We ran r2SCAN on Y2Pd4Ga3Al (P-4m2) and found that its calculated bandgap energy is 0.00 eV.
When BaCu2ZrSe4 (#23) is calculated with HSE06, the calculated bandgap energy is 1.80 eV.
When indium (#166) is calculated with r2SCAN, the calculated bandgap energy is 0.00 eV. When In (phase not stated) is measured, the band gap is 0 eV (a metal, no gap).
We ran HSE06 on ThNiSi (#109) and found that its calculated bandgap energy is 0.00 eV.